Calculated properties

formula, space group, theory, result
Hg2P2Se6, C2/c, r2SCAN+rVV10, net magnetization 0.0 μB/atom
Mn2O(SO4), I41/amd, r2SCAN, heat of formation -1.7 eV/atom
CrMnRbSe2, "I-4m2, no. 119", HSE06, theoretical E_g^dir 1.03 eV; ρ_calc 4.50 g/cc
SnThTe, "P4/nmm, no. 129", r2SCAN, net magnetization 0.0 μB/atom